Calculated properties

r2SCAN on r2SCAN+rVV10 geometries predicts that a Cl atom (in ClMoO2; bonded to Mo, and to Ti of the surface) of the adsorbed product of the step MoO2Cl2 → MoO2Cl* + Cl* on pristine anatase TiO$_2$(101) (0.86 nm⁻² coverage) (remark: the product may have lower forms) has an initial-state Bader charge of Cl (no core hole) of -0.50 e, a Cl Bader charge (core-hole state, incl. hole charge) of 0.11 e and a core-hole-induced increase in the adsorbate's Bader electron count (overestimates CT) of 0.25.

r2SCAN on r2SCAN+rVV10 geometries predicts that a Cl atom (bonded to Si of the surface; one of 2 alike) of reacted WCl6 (split into Cl4W (on Ni and Si) and 2 × Cl (on Si)) on bare NiSi(010), in the setting Pnma, whose b is the shortest axis (coverage 0.89 per nm²) (remark: the thin slab distorts; the surface is metastable, as it has a lower form; other products may be lower) has an initial-state Bader charge of Cl (no core hole) of -0.74 e, a Cl Bader charge (core-hole state, incl. hole charge) of -0.07 e and a core-hole-induced increase in the adsorbate's Bader electron count (overestimates CT) of 0.49.

r2SCAN gives one additional Cl atom incorporated in an amorphous Ti$_{42}$Si$_8$N$_{50}$ matrix (most stable position in a single cell, titanium neighbors at 2.44, 2.55, 2.62 and 2.75 Å) (remark: a most stable site has a host atom moved to another place, and a lower one may have been missed; a learned potential made the glass) a QTAIM charge on Cl of -0.81 e, an approximate V̄_Cl per atom of 10.0 Å3 and a greatest distance moved by a host atom (one of the nitrogen atoms) of 2.23 Å.

r2SCAN on r2SCAN+rVV10 geometries gives a Cl atom (bonded to W, and to Al of the surface; one of 4 alike) of intact adsorbed WCl5 on clean (110) surface of NiAl (1.08 nm⁻² coverage) (remark: may include a change of magnetic state) a Cl Bader charge (core-hole state, incl. hole charge) of -0.09 e and a core-hole-induced increase in the adsorbate's Bader electron count (overestimates CT) of 0.62.

r2SCAN on r2SCAN+rVV10 geometries gives a Cl atom (in C2H5Cl3Mo; bonded to Mo; one of 2 alike) of the adsorbed product of the step O-MoCl4* + BEt3 → O-MoEtCl3* + BEt2Cl (earlier: MoCl5 binds at O-H and loses Cl as HCl) on α-cristobalite SiO2(101) with 4.9 single silanols per nm² (coverage 0.61 per nm²) (remark: the product may have lower forms) an initial-state Bader charge of Cl (no core hole) of -0.51 e, a Cl Bader charge (core-hole state, incl. hole charge) of 0.09 e and a core-hole-induced increase in the adsorbate's Bader electron count (overestimates CT) of 0.16.

r2SCAN on r2SCAN+rVV10 geometries predicts that a Cl atom (in Cl3Si; bonded to Si, and to Zr of the surface; one of 2 alike) of the adsorbed product of the step O-H* + SiCl4 → O-SiCl3* + HCl on hydroxylated monoclinic ZrO$_2$(-111) surface (4.5 bridging OH/nm²) (0.75 nm⁻² coverage) (remark: the product may have lower forms) has an initial-state Bader charge of Cl (no core hole) of -0.75 e, a Cl Bader charge (core-hole state, incl. hole charge) of -0.01 e, a core-hole-induced increase in the adsorbate's Bader electron count (overestimates CT) of 0.16 and a spread of initial-state Cl 2p3/2 binding-energy shifts over like sites (maximum minus minimum) of 0.10 eV.

r2SCAN on r2SCAN+rVV10 geometries gives a Cl atom (bonded to Ga of the surface) of reacted SiCl4 (split into Cl3Si (on O and Zn) and Cl (on Ga)) on clean a-InGaZnO$_4$ slab (0.86 nm⁻² coverage) (remark: one small patch, and a learned potential made the glass; other products may be lower) an initial-state Bader charge of Cl (no core hole) of -0.58 e, a Cl Bader charge (core-hole state, incl. hole charge) of 0.13 e and a core-hole-induced increase in the adsorbate's Bader electron count (overestimates CT) of 0.27.

r2SCAN on r2SCAN+rVV10 geometries gives a Cl atom (in Cl3Mo; bonded to Mo, and to 3 W of the surface) of the adsorbed product of the step MoCl4* → MoCl3* + Cl* (earlier: MoCl5 dissociates at its bond to Cl) on bare W(110) slab (0.88 nm⁻² coverage) (remark: the product may have lower forms) an initial-state Bader charge of Cl (no core hole) of -0.65 e, a Cl Bader charge (core-hole state, incl. hole charge) of -0.15 e and a core-hole-induced increase in the adsorbate's Bader electron count (overestimates CT) of 0.66.

r2SCAN on r2SCAN+rVV10 geometries predicts that a Cl atom (bonded to Nb; Cl-Nb 2.33 Å; one of 4 alike) of intact adsorbed NbCl5 on silicon (100) surface in the 2×1 reconstruction with one hydrogen atom bonded to each dimer atom (0.85 nm⁻² coverage) (remark: less sure, as electrons probably drifted into a level that the hole pulls down) has a Cl Bader charge (core-hole state, incl. hole charge) of 0.07 e and a core-hole-induced increase in the adsorbate's Bader electron count (overestimates CT) of 0.17.

r2SCAN on r2SCAN+rVV10 geometries gives a Cl atom (in Cl3Hf; bonded to Hf, and to 2 Zn of the surface) of reacted HfCl4 (split into Cl3Hf (on F, O and Zn) and Cl (on Zn)) on fluorinated wurtzite ZnO(10-10), with 11.9 F per nm² (0.75 nm⁻² coverage) (remark: the surface is metastable, as it has a lower form; other products may be lower) an initial-state Bader charge of Cl (no core hole) of -0.62 e, a Cl Bader charge (core-hole state, incl. hole charge) of 0.04 e and a core-hole-induced increase in the adsorbate's Bader electron count (overestimates CT) of 0.27.

r2SCAN on r2SCAN+rVV10 geometries predicts that a Cl atom (in Cl4W; bonded to W, and to 3 Mo of the surface) of the adsorbed product of the step WCl5 → WCl4* + Cl* on bare Mo(110) slab (0.89 nm⁻² coverage) (remark: the product may have lower forms) has an initial-state Bader charge of Cl (no core hole) of -0.64 e, a Cl Bader charge (core-hole state, incl. hole charge) of -0.11 e and a core-hole-induced increase in the adsorbate's Bader electron count (overestimates CT) of 0.63.

r2SCAN on r2SCAN+rVV10 geometries gives a Cl atom (in Cl3Hf; bonded to Hf; one of 2 alike) of the adsorbed product of the step HfCl4 → HfCl3* + Cl* on bare Co(0001) slab (1.19 nm⁻² coverage) (remark: the product may have lower forms) an initial-state Bader charge of Cl (no core hole) of -0.62 e, a Cl Bader charge (core-hole state, incl. hole charge) of 0.01 e, a core-hole-induced increase in the adsorbate's Bader electron count (overestimates CT) of 0.63 and a spread of initial-state Cl 2p3/2 binding-energy shifts over like sites (maximum minus minimum) of 0.09 eV.